SiH₄(ads) → SiH₃(ads) + H(ads) on CoSi₂(111) (Si termination, Si precoverage 16.1 nm⁻²), cell cross-section 1.12 nm^2 / optB88-vdW//rev-vdW-DF2 (remark: not checked against measurements) / energy change of the surface reaction, each species adsorbed on its own: -0.90 eV
gas-phase dissociation Ru(dmae)2⁻ → Ru(dmae)⁻ + dmae, dmae: 2-dimethylaminoethoxo / ωB97M-V//ωB97X-D3(BJ) (remark: not checked against measurements) / dissociation energy at 0 K: 4.94 eV